compound  symmetry  system  method  result
Ca2In6Cd  P-3m1  -  hybrid DFT (HSE06)  E_f -0.30 eV/atom
orthorhombic TaNb2MoS8  Pmm2  uniaxial [100] strain of -0.5%  GFN1-xTB (tight binding)  calculated electronic band gap 0.00 eV
tetragonal WCo8  I4/mmm  -  DFT (PBEsol)  incompressibility 257 GPa
tetragonal Na5CuN2  I4/mmm  P = 6 GPa  vdW-DF3-opt1  D(E) averaged from about 0.2 eV below to about 0.2 eV above EF 0.340 states/eV per atom